Q: What does r2SCAN give for glassy HfO2–SiO2–ZrO2 (59 mol% HfO2, 30 mol% SiO2, 11 mol% ZrO2) (remark: a learned potential made the glass)?
A: The low-frequency dielectric constant is 12.5.

Q: What does r2SCAN with HSE06's shift give for glassy Sb23Te47Se30 (at.%) (remark: a learned potential made the glass)?
A: The n at 1550 nm is 4.523.